| Formula | Space group | Case | Theory | Remark | Result |
|---|---|---|---|---|---|
| B4 La2 Mn4 Rh1 | Fmmm, #69 | - | DFT-LDA | - | average DOS within approximately ±0.4 eV of the Fermi level 0.764 states/eV per atom; spin polarization near the Fermi level -14.35 %; largest on-site spin moment 1.726 μB |
| Au2 Cu7 | P$\bar{3}$1m, #162 | - | vdW-DF-cx | - | average DOS within approximately ±0.2 eV of the Fermi level 0.266 states/eV per atom |
| Al3 As3 Ga4 Sb4 | Imm2, #44 | - | r2SCAN+SOC | doubtful: it includes the strain energy of another functional's geometry | enthalpy of formation -0.31 eV/atom |
| H3 Li3 O3 W1 | R3, #146 | - | GGA-PBEsol | - | enthalpy of formation -1.31 eV/atom |
| Ca1 Ga1 Pt2 Sn1 | P4/nmm, #129 | - | HSE06 hybrid DFT | - | theoretical energy band gap 0.00 eV |
| Pt1 Se2 Te2 W1 | P$\bar{3}$m1, #164 | - | rVV10 | doubtful: differences from other cells or methods may come from unequal k-meshes, smearings or other settings | isotropic shear modulus μ (Hill approximation) 23.41 GPa; VRH Young's modulus 59.38 GPa; elastic constant C$_{11}$ 118.1 GPa; elastic constant C$_{12}$ 29.35 GPa; elastic constant C$_{13}$ 29.43 GPa; elastic constant C$_{33}$ 36.44 GPa |
| Al4 C1 N2 O1 | I$\bar{4}$2m, #121 | - | HSE06 hybrid DFT | - | volume 10.8 A^3/atom |
| Nb1 Se1 Si1 | P4/nmm, #129 | (001) in-plane biaxial strain of +1.6% | r2SCAN+D3(BJ) | - | a-axis length 3.473 angstrom; c-axis lattice parameter 9.166 angstrom; density ρ 6.008 g/cm3; average nearest-neighbor distance 2.603 angstrom; minimum first-shell distance around Se 2.724 angstrom; first-shell Se bond distance (max.) 2.724 angstrom |
| As1 Pd1 Sr1 | P$\bar{6}$m2, #187 | - | PET-MAD-S 1.6 (machine-learned potential) | without LO-TO splitting | ω$_{max}$(Γ) 213 cm^-1 |
| Nb1 Ni1 | P4/mmm, #123 | - | MACE-MPA-0 (machine-learned potential) | - | elastic constant C$_{44}$ 91.63 GPa; Voigt-Reuss-Hill Poisson ratio ν$_{VRH}$ 0.355; longitudinal wave velocity of the polycrystalline aggregate 5.582 km s⁻¹; S-wave velocity of the polycrystalline material 2.650 km s⁻¹; Θ$_D$ (elastic) 364.6 K |
| Ti2Ag3 | I4/mmm | - | HSEsol | - | volume 16.7 A^3/atom |
| Fe1 Sb1 Te1 | P2$_1$/c, #14 | - | r2SCAN meta-GGA | - | volume 20.3 A^3/atom |
| In3Al2P3As2 | R3m | -2.4% biaxial strain in the (0001) plane | HSE06 hybrid DFT | - | theoretical energy band gap 1.48 eV |
| H2 S1 Sr2 | P$\bar{3}$m1, #164 | - | HSE06+BSE | - | 50th-percentile optical transition energy 5.716 eV |
| Au1 V2 | C2/m, #12 | (100) in-plane biaxial strain of -0.5% | mBEEF | - | average DOS within approximately ±0.2 eV of the Fermi level 0.998 states/eV per atom |
| lanthanum orthoantimonate | I4$_1$/a, #88 | - | GGA-PBEsol | - | enthalpy of formation -2.36 eV/atom |